bare Si(100), with buckled dimers (p(2×2)), surface Si atom (bonded to 3 Si, and to C of the adsorbate; 0.2 Å below the adsorbate-free surface's top heavy atom) beside reacted ZnMe2 (split into CH3Zn (on Si) and CH3 (on Si)), coverage 0.85 per nm²
functional: r2SCAN+rVV10
remark: other products may be lower
shortest Si–Si bond: 2.37 Å
largest bonded Si–Si distance: 2.41 Å
length of the Si-C bond to the adsorbed species: 1.89 Å